{"compound": "NH2/NH-terminated β-Si3N4(0001) with 6.0 NH2 nm⁻² and 6.0 NH nm⁻²", "system": "Ti atom (bonded to 4 O, and to N of the surface) of intact adsorbed Ti(OiPr)4, at a coverage of 0.67/nm²", "method": "PBEsol ΔSCF on r²SCAN+rVV10 geometries", "remark": "not checked against measurements; less sure, as electrons probably drifted into a level that the hole pulls down; less sure for a transition metal in a compound", "core-level Ti 2p3/2 binding-energy shift (relative to Ti bonded to 4 O in gaseous Ti(OiPr)4) [eV]": -1.13}
{"compound": "Co", "space_group": "P6_3/mmc", "system": "(0001) cleavage through a layer of substitutional Sb on Co sites, 1 Sb per 4 primitive in-plane unit cells (planar density 4.78 × 10¹⁴ cm⁻²), electrically neutral cell, fracture plane between layers initially 1.98 Å apart", "method": "r²SCAN+rVV10 on rescaled PBEsol geometries", "remark": "the same calculation in PBEsol missed its lab check", "change in the relaxed work of separation per Sb atom (its segregation energy from the crystal to the new surface, negative if it embrittles) [eV]": -2.57, "relative change in the relaxed work of separation (from the pure crystal's) [%]": -38.4}
{"compound": "amorphous InGaZnO4", "system": "O atom (bonded to 2 In, 1 Ga and 1 Zn; 2.88 Å from the defect) at interstitial H (charge -1; as H on metal; nearest metals Ga at 1.5 Å, Zn at 2.3 Å, Ga at 2.5 Å, Ga at 2.9 Å and Zn at 3.0 Å)", "method": "r2SCAN", "remark": "such values missed their lab check; a learned potential made the glass; the structure isn't a minimum in HSE06; usually not the lowest form at this charge", "quadrupole coupling C_Q of ¹⁷O [MHz]": 2.92, "field-gradient asymmetry η": 0.50}
{"compound": "gas-phase dissociative electron attachment e⁻ + MePO3H2 → CH3P(O)OH + OH⁻", "system": "parent molecule: methylphosphonic acid", "method": "r²SCAN-D4//ωB97X-D3(BJ)", "remark": "not checked against measurements", "thermochemical threshold energy at 0 K [eV]": 3.24}
{"compound": "layered hexagonal phase of AlN containing magnesium at 16.7% and titanium at 16.7% of the cation sites, constrained to stay flat", "system": "zero stress, one Al32Mg8Ti8N48 special quasirandom structure (SQS)", "method": "r²SCAN+rVV10", "remark": "not checked against measurements", "lattice constant a [Å]": 3.365, "lattice constant c [Å]": 4.184}
{"compound": "cubic Dy2O3", "system": "Ca_{Dy} defect, lattice site of multiplicity 8 and Wyckoff letter a, bonded to 6 O, bond lengths averaging 2.28 Å", "method": "DD-RSH-CAM", "remark": "a lower state may be missing; this method missed its lab check on levels", "emission width at 300 K (electron capture at charge 0) [eV]": 0.70}
{"compound": "elementary step CH3CH2CH2* + * → CH3CHCH2* + H* on θ-CuAl2(001) with Al termination", "method": "r²SCAN+rVV10//rev-vdW-DF2", "remark": "the same calculation in rev-vdW-DF2 missed its lab check", "activation barrier from the adsorbed reactant [eV]": 1.15}
{"compound": "an O vacancy in a stack of monoclinic HfO2(010) between TiN(001) electrodes", "system": "2.2 Å from the electrode's outer plane at interface 2, at a site bonded to 4 Hf + 1 Ti, 9.4×10¹³ per cm²", "method": "LAK", "remark": "one site in one model; not checked against measurements", "formation energy at the electrode's Fermi level (against O2 molecules) [eV]": 6.05, "scavenging energy to move this site's O into the electrode (negative if favourable) (on an inner site of the electrode's N, which is pushed towards the interface or into it) [eV]": 6.32, "scavenging energy to move this site's O into the electrode (negative if favourable) (in a vacancy of N that the electrode already has) [eV]": 1.61, "energy to move this site's O to the nearer interface (negative if favourable) [eV]": 0.54}
{"compound": "a-SiO2 (1.4 free OH nm⁻²)", "system": "etch step (*O)3Si(OH) + HCl(g) → (*O)2SiCl(OH) + *OH (HCl breaking the Si-O back bond), Si center with Si-O distances of 1.62, 1.64, 1.64 and 1.66 Å before reaction, 1.66 Å bond cleaved, 1.45 nm² simulation cell", "method": "HSE06-D3(BJ)//r²SCAN+rVV10 with a ωB97M-V cluster correction", "remark": "r2SCAN+rVV10 missed its lab check on barriers; one patch of a glass that a learned potential made; one site of one small amorphous model; other bonds change too; the surface is metastable, as it has a lower form", "activation barrier (from the adsorbed state) [eV]": 1.22, "transition-state energy (relative to the separated reactants) [eV]": 0.81, "reverse barrier [eV]": 2.26, "overall barrier (largest rise from any state to a later one) [eV]": 1.22}
{"compound": "vacuum-separated HfO2 (101) slab containing 8 cation planes and constructed from the tetragonal structure (space group P42/nmc)", "system": "4 O removed from each face of the 45 Å² slab cell with 2 F added for each one, indexed using cell edges of 3.6, 3.6 and 5.2 Å", "method": "r²SCAN+rVV10", "remark": "not checked against measurements; it may have no barrier to the lower form; only metastable", "change from the bulk in the spacing between cation layers 7 and 8 (counted from the face with the higher vacuum level) [%]": 8.7}
{"compound": "bond scission of adsorbed BH2F that gives BHF* and H* on molybdenum (110)", "method": "optB88-vdW//rev-vdW-DF2", "remark": "the same calculation in rev-vdW-DF2 missed its lab check", "activation barrier from the adsorbed reactant [eV]": 0.08, "energy of the transition state relative to the gas-phase reactant [eV]": -1.86}
{"compound": "reaction Ti(CH3NCH2)(N(CH3)2)Cl2* → Ti(N(CH3)2)Cl2* + CH3NCH2* on Al-terminated γ-TiAl(110)", "method": "optB88-vdW//rev-vdW-DF2", "remark": "this method puts whole depositions too far uphill", "reaction energy (each species adsorbed separately) [eV]": 0.15}
{"compound": "Ru", "space_group": "P6_3/mmc", "system": "isolated 1.07 nm thick (0001) slab, 5-atomic-layer slab, ordered Cl adsorption on the top side at a coverage of 7.9 × 10¹⁴ atoms/cm²", "method": "RPBE on rescaled r²SCAN geometries", "remark": "not checked against measurements; the adsorbed atoms are so close that they probably repel and overlap", "adsorption energy per Cl atom (against ½ Cl2, negative if bound, without zero-point energy) [eV]": -1.31}
{"compound": "gas-phase oxidative-addition TS for CuCl + N2H4 → Cu(NH2)2Cl", "system": "singlet PES", "method": "ωB97X-D3(BJ)", "remark": "spin-contaminated", "N-N distance (breaking bond) [Å]": 2.00, "N-N Mayer bond order (breaking bond)": 0.57, "Cu-N distance (forming bond) [Å]": 1.89, "Cu-N Mayer bond order (forming bond)": 0.65}
{"compound": "gas-phase reaction Co(acac)2 + H2 → CoH(acac) + Hacac", "system": "acac: acetylacetonato", "method": "PBE0-D3(BJ)", "magnitude of the transition state's imaginary frequency [cm-1]": 842, "H-H distance in the transition state (breaking bond) [Å]": 0.996, "Co-O distance in the transition state (breaking bond) [Å]": 2.981, "O-H distance in the transition state (forming bond) [Å]": 1.247, "Co-H distance in the transition state (forming bond) [Å]": 1.672}
{"compound": "ScRu2", "space_group": "P6_3/mmc", "system": "J ⟂ [11-20] within the (0001) surface plane, single crystal, Fuchs-Sondheimer-type diffuse surfaces with p = 0", "method": "r²SCAN + a Boltzmann size-effect model", "remark": "not checked against measurements; its bulk resistivity comes from a calculation that missed its lab check", "thin-film resistivity at 295 K (5 nm thick) [μΩ cm]": 85.4, "thin-film resistivity at 295 K (10 nm thick) [μΩ cm]": 79.5, "thin-film resistivity at 295 K (20 nm thick) [μΩ cm]": 76.8}
{"compound": "third intermediate in the aqueous cleavage of the Si-O bond of Si(OH)3-OGa(OH)2(H2O) (a cluster model of a silicate of Ga) by HF with H3O⁺", "system": "3 further explicit waters, etchant at 1 mol/L, its parts already together, associative path; at this point: adduct", "method": "ωB97M-V/SMD//B3LYP-D4", "Si-O Wiberg bond order (bond to the leaving group)": 0.47, "intrinsic atomic orbital charge on the central Si [e]": 1.95, "intrinsic atomic orbital charge on the leaving O [e]": -0.84, "Si-F Wiberg bond order (new bond)": 0.52}
{"compound": "6-atom Mg cluster on H-passivated Si(111) with one H per surface Si atom", "system": "lowest-lying isomer found, unreacted with the support", "method": "PBEsol", "remark": "the same calculation in r2SCAN+rVV10 missed its lab check; a larger cell may hold a lower, longer shape", "binding energy per atom against isolated adatoms (positive if bound) [eV]": 0.51, "energy per atom relative to the bulk metal [eV]": 1.08, "binding energy per atom against free atoms (positive if bound) [eV]": 0.63, "energy to split into adsorbed clusters of 3 and 3 atoms [eV]": 1.06}
{"compound": "amorphous Ga-Zn oxide (Ga:Zn = 2:1)", "system": "Ga atom (neighbours O at 1.81, 1.84, 1.89, 2.01 and 2.34 Å; nearest metal Zn at 2.86 Å; 4.71 Å from the defect) at an O vacancy (charge +1; the missing O was bonded to 2 Ga and 1 Zn; nearest metals Ga at 1.4 Å, Ga at 1.8 Å, Zn at 2.6 Å, Ga at 3.5 Å and Zn at 3.6 Å)", "method": "r2SCAN", "remark": "a learned potential made the glass; this form is never the stable one in HSE06", "net s spin on the atom (in its PAW sphere) [electrons]": 0.004, "net p spin on the atom (in its PAW sphere) [electrons]": 0.004, "net d spin on the atom (in its PAW sphere) [electrons]": 0.001}
{"compound": "gaseous MgBr", "system": "name: magnesium monobromide", "method": "ωB97X-D3(BJ)", "Mg-Br distance [Å]": 2.352}
{"compound": "clean (100) surface of TiN", "system": "reaction HfCp2Me2 → C12H15Hf* + H* (by C-H scission, with the H going to the surface's N; HfCp2Me2 = bis(cyclopentadienyl)dimethylhafnium), at a gas pressure of 10 Pa, in a 1.16 nm² simulation cell", "method": "transition-state theory on rev-vdW-DF2//r²SCAN+rVV10", "remark": "this method missed its lab check on sticking probabilities; the product can fall back, so it assumes a further step that takes 1 s; with estimated vibrations", "log10 of the net rate per site in s⁻¹, ignoring competing reactions (150 °C)": -14.1, "log10 of the net rate per site in s⁻¹, ignoring competing reactions (250 °C)": -13.9, "log10 of the net rate per site in s⁻¹, ignoring competing reactions (350 °C)": -13.8, "log10 of the net rate per site in s⁻¹, ignoring competing reactions (450 °C)": -13.6}
{"compound": "freestanding (100)-oriented film of SnO2 in the α-PbO2 structure (Pbcn, 6 cation layers thick)", "system": "reference cell for hkl: 4.7 × 5.7 × 5.2 Å, adsorbate loading per face: 2 HF per 30 Å²", "method": "r²SCAN+rVV10", "remark": "the same calculation in HSE06 missed its lab check; sensitive to the arrangement of H; the k-mesh can miss a band edge", "ionisation energy (from the bulk band edge, mean of both faces) [eV]": 8.63}
{"compound": "gaseous BiF5", "system": "name: bismuth pentafluoride", "method": "PBE0-D3(BJ)//ωB97X-D3(BJ)", "remark": "not checked against measurements", "vertical ionization energy [eV]": 14.60, "adiabatic ionization energy [eV]": 13.46, "vertical electron affinity [eV]": 3.80, "adiabatic electron affinity [eV]": 4.76, "anion vertical detachment energy [eV]": 5.44}
{"compound": "GaN", "system": "Rh_{i} defect, spin-polarized, total moment 1 μB at charge state 0 and 0 μB at charge state -1, not the lowest-energy structure but a metastable one at charge state 0", "method": "r2SCAN", "remark": "such barriers missed their lab check, and real ones can be far lower", "classical capture barrier from the configuration-coordinate curves (electron capture at charge 0) [eV]": 0.01, "Marcus capture barrier (electron capture at charge 0) [eV]": 0.01, "Marcus capture barrier (hole capture at charge -1) [eV]": 1.01}